Computed values

a-SiO₂ surface with OH coverage of 4.1 nm⁻², etch step (*O)3Si(OH) + H2O(g) + NH3(g) → (*O)2Si(OH)2 + *OH + NH3(g) (H2O breaking the Si-O back bond, with NH3 as the proton's relay), reaction site: Si, initial bonds to O: 1.59, 1.62, 1.64 and 1.65 Å, bond broken: 1.62 Å, cell area: 1.45 nm² | HSE06-D3(BJ)//r2SCAN+rVV10 (remark: one patch of a glass that a learned potential made; one site of one small amorphous model; the surface is metastable, as it has a lower form) | theoretical pre-reaction bandgap of the thin slab with surface states 7.32 eV | energy of the highest occupied state of the initial slab, referenced to vacuum -9.09 eV | E_LUMO − E_vac of the slab before reaction -1.78 eV | theoretical electronic gap of the thin product slab (surface states included, no gas-phase products present) 7.48 eV | highest occupied orbital energy ε_HOMO of the slab relative to E_vac (post-step, any volatile product removed) -9.19 eV | position of the slab's lowest empty electronic level after the step and loss of any gaseous product (vacuum level set to zero) -1.71 eV
the reaction Ni(Cp)* + H* → Ni* + CpH* on Ni/Si-terminated NiSi(111) | rev-vdW-DF2 (remark: this method puts whole depositions too far uphill) | reaction energy for separately adsorbed reactants and products 0.06 eV
wurtzite GaN co-doped with Ca (16.7% of cation sites) and Sn (16.7% of cation sites), fully relaxed, single Ga₃₂Ca₈Sn₈N₄₈ SQS, single domain | LDA (remark: not checked against measurements; the gap is narrow, which makes responses unsure) | elastic constant C11 258 GPa | elastic constant C12 119 GPa | elastic constant C13 103 GPa | elastic constant C33 258 GPa | elastic constant C44 66 GPa
bond-breaking step CH₃OH* → CH₂OH* + H* on chlorine-precovered rhodium (111), 6.0 Cl nm⁻², A = 1.01 nm² | r2SCAN+rVV10//rev-vdW-DF2 (remark: the same calculation in rev-vdW-DF2 missed its lab check on clean surfaces' barriers; the slab's lower magnetic state isn't used) | activation barrier relative to the adsorbed reactant 0.83 eV | reverse reaction barrier with respect to separately adsorbed products 0.69 eV | transition-state energy relative to that on the clean surface, both referenced to the gas phase 0.06 eV
CH₂NC(CH₃)NC + O → CHNC(CH₃)NC + OH reaction with all species adsorbed on Ni(111) | RPBE//rev-vdW-DF2 | activation energy E_a (reference: reactants adsorbed separately) 1.31 eV
amorphous InGaZnO4 of low density (4.75 g/cm³), In atom (neighbours O at 2.09, 2.17, 2.19, 2.32, 2.34 and 2.38 Å; nearest metal Ga at 2.99 Å; 5.09 Å from the defect) at an O vacancy holding one H (charge 0; as H on metal; the missing O was bonded to 2 In and 1 Zn; nearest metals Zn at 1.7 Å, In at 2.3 Å, In at 2.4 Å, Ga at 3.2 Å and Ga at 3.7 Å) | r²SCAN (remark: a learned potential made the glass; this form is never the stable one in HSE06) | s-projected atomic spin population (PAW sphere) 0.005 electrons | n_p↑ − n_p↓ within the atomic PAW sphere 0.004 electrons | l = 2 spin population in the atom's PAW augmentation sphere 0.001 electrons
the aqueous equilibrium [Zr(C2H3O2)(OH)3(H2O)2] + C2H4O2 ⇌ [Zr(C2H3O2)2(OH)2(H2O)] + 2 H2O, ligand, in any protonation state: acetate | ωB97M-V/SMD//B3LYP-D4 with 12 explicit outer waters (remark: not checked against measurements, and ωB97M-V/SMD's mean absolute error on binding constants is 1.8 log units) | log10 equilibrium constant (25 °C) 2.7 | standard Gibbs energy of reaction (Δ_rG°) at 25 °C -15.6 kJ/mol
the gas-phase dissociative ionization e⁻ + PH2(NMe2) → PH(NMe2) + H⁺ + 2 e⁻ | PBE0-D3(BJ)//ωB97X-D3(BJ) (remark: not checked against measurements) | thermochemical threshold E_th(0 K) 16.62 eV
aqueous cleavage of the Si-F bond of Si(OSiH3)3-F (a cluster model of fluorinated SiO2) by HO2⁻ (keeping its O-O bond), associative pathway, 3 additional explicit waters, etchant concentration 1 mol/L | LC-ωPBE-D3(BJ)/SMD//B3LYP-D4 (remark: this method missed its lab check) | ΔG‡ at 25 °C (maximum rise in G from the reactants or any prior minimum) 32.0 kJ/mol | log10 of the Eyring rate constant per bond (s⁻¹) at 25 °C and 1 M etchant 7.2
dissociation of adsorbed SiH₃CH₂CHCH₂ into adsorbed SiH₂CH₂CHCH₂ and an adsorbed H atom on Si-terminated IrSi(011) (axes b < a < c) | rev-vdW-DF2 (remark: this method missed its lab check; it probably has a faster way to split) | transition-state energy relative to the gas-phase reactant -0.96 eV
product complex (PC) for the ligand exchange MoF₆(g) + AlI₃(g) → MoF₅I(g) + AlFI₂(g), S = 0 | ωB97M-V//ωB97X-D3(BJ) (remark: not checked against measurements) | ΔH(298 K) relative to separated reactants -65.7 kJ/mol
CH₂OH adsorbed on (0001)-oriented Ru precovered with ethylbenzene at 1.3 × 10¹⁴ molecules/cm², 1.59 nm² cell, PhEt: ethylbenzene | r2SCAN+rVV10//rev-vdW-DF2 (remark: the same calculation in rev-vdW-DF2 missed its lab check on clean surfaces) | reaction energy to form it from the gases CH₄, H₂O and H₂ 0.81 eV
solid Hf(C7H13N2)2(NMe2)2 (C7H13N2 has SMILES CN=C(C)C=C(C)[N-]C), molecular solid, space group: P21/c, formula units per primitive cell: 4, packing: hypothetical, from the Zr analog | PBE0-D4//rev-vdW-DF2 (remark: the same calculation in rev-vdW-DF2 missed its lab check on differences between like compounds) | vibrationless sublimation energy Δ_subE at 0 K 110.4 kJ/mol | enthalpy of sublimation at 298 K, estimated as the static sublimation energy minus 2RT 105.4 kJ/mol | van der Waals (D4) contribution to the static-lattice sublimation energy 132.5 kJ/mol
gas-phase reaction YCp3 + NH3 → YCp2(NH2) + CpH | transition-state theory on CCSD(T)//PBE0-D3(BJ) (remark: not checked against measurements; the saddle lies below the separated products; the barrier from the reactants' complex may be much higher) | log10 of the reaction frequency per molecule (s⁻¹) in 100 Pa of co-reactant at 200 °C -4.5 | log10 of the reaction frequency per molecule (s⁻¹) in 100 Pa of co-reactant at 300 °C -3.2 | log10 of the reaction frequency per molecule (s⁻¹) in 100 Pa of co-reactant at 400 °C -2.2
the aqueous cleavage of the Ge-N bond of Ge(OH)3-NHGe(OH)3 (a cluster model of the oxidised surface of a nitride of Ge) by H2O2 (keeping its O-O bond), 3 further explicit waters, etchant at 1 mol/L, associative path | PBE0-D3(BJ)/SMD//B3LYP-D4 (remark: this method missed its lab check; in ωB97M-V/SMD it lies below a neighboring minimum, so is no barrier from that side) | activation free energy ΔG‡ from the isolated reactants to TS1 at 25 °C (H transfer with formation of the Ge-O bond) 42.3 kJ/mol
In on Se's site in free-standing monolayer 2H-MoSe2 | r2SCAN+rVV10 + spin-orbit coupling (remark: such values missed their lab check) | (+/0) CTL above the VBM 0.27 eV | (+/0) CTL below the CBM 1.19 eV | ε(+1/0) vs. vacuum -5.21 eV | (0/−) CTL above the VBM 1.16 eV | (0/−) CTL below the CBM 0.30 eV | ε(0/-1) vs. vacuum -4.32 eV
polar Pca2₁ phase of ZrO₂ with 3.12 cat.% Ba and compensating vacancies on 1.56% of O sites, (001)-oriented film, ε = -2% (biaxial), one Zr₃₁BaO₆₃ special quasirandom structure, monodomain, x1 along the long cell axis, x3 along P referenced to fluorite | r²SCAN (remark: not checked against measurements; functionals disagree widely) | piezoelectric modulus d33,f of a laterally clamped film along the surface normal -2.09 pm/V
amorphous oxide with a metal composition of In:Ga:Zn = 4:2:3, H atom (neighbours In at 1.86 Å (which has 5 O), In at 2.12 Å (5 O); nearest O at 2.44 and 2.62 Å) at interstitial H (charge -1; as H on metal; nearest metals In at 1.9 Å, In at 2.1 Å, In at 3.0 Å, Zn at 3.3 Å and Ga at 3.6 Å) | HSE06 on r2SCAN geometries (remark: such values missed their lab check, which had only other elements; a learned potential made the glass; usually not the lowest form at this charge) | ²H quadrupole coupling constant C_Q 0.034 MHz | electric field gradient asymmetry parameter 0.85
appearance of H⁺ from gaseous ReO₂H under electron impact (co-products: ReO₂ + 2 e⁻) | CCSD(T)//ωB97X-D3(BJ) (remark: not checked against measurements; a ground state's spin is unsure) | thermochemical threshold E_th(0 K) 16.86 eV
decomposition of surface-bound Ti(C₂H₄)Br₃ to surface-bound TiBr₃ and C₂H₄ on aluminum-terminated Al₃Ti(110) | harmonic transition-state theory on rev-vdW-DF2 (remark: this method missed its lab check on barriers; the program warned about an electronic state) | log₁₀(k_−1/s⁻¹), reverse step, per site with θ = 1 for each reacting adsorbate, T = 300 °C 11.6
amorphous Si2N2O with 1.7 NH2, 3.4 OH and 3.4 NH per nm², GeH4 adsorbed, 1.18 nm² cell | r2SCAN+rVV10 (remark: not checked against measurements; one patch of a glass that a learned potential made; the slab has a lower form) | non-dissociative adsorption energy (negative if bound) -0.30 eV
dissociation of adsorbed MoOCl₄ into MoCl₄* and O* on Si-terminated t-MoSi₂(112) (tetragonal) | r2SCAN+rVV10//rev-vdW-DF2 (remark: the same calculation in rev-vdW-DF2 missed its lab check; the surface itself rearranges; an earlier saddle may be higher; it probably has a faster way to split; only an estimate, as no saddle converged; further bonds break past the saddle) | activation barrier relative to the adsorbed reactant 0.14 eV | transition-state energy relative to the gas-phase reactant -3.13 eV
tetragonal Al₃Nb (niobium trialuminide) (space group I4/mmm, tetragonal), Nb vacancy defect (Vac_{Nb}), D0_22 structure | PBEsol + dilute-defect thermodynamics with r2SCAN vibrations (remark: the same calculation in r2SCAN missed its lab check on diffusion in compounds) | log10 c_eq (per lattice site) at 400 °C, stoichiometric composition -12.4 | base-10 logarithm of the equilibrium number of defects per lattice site at 400 °C in off-stoichiometric material with 0.2 at.% excess aluminum -2.6 | base-10 logarithm of the equilibrium number of defects per lattice site at 400 °C in off-stoichiometric material with 0.2 at.% excess niobium -19.8
perovskite CaTiO3, (111) film at 0% biaxial strain, space group Pnma, pseudocubic axes a ≤ b ≤ c, single domain at 0 K and fixed strain | r2SCAN+rVV10 with PBEsol's Born charges and ε∞ (remark: this method missed its lab check; functionals disagree on whether it's polar; its symmetry isn't settled; r2SCAN+rVV10 overestimates undoped CaTiO3's permittivity) | large-signal ε_r (E ⊥ film plane, ±1 MV/cm) 220 | induced OOP polarization at a bias field of 1 MV/cm 19.38 μC/cm² | energy density ∫E dP on charging to 1 MV/cm along the surface normal 6.75 J/cm³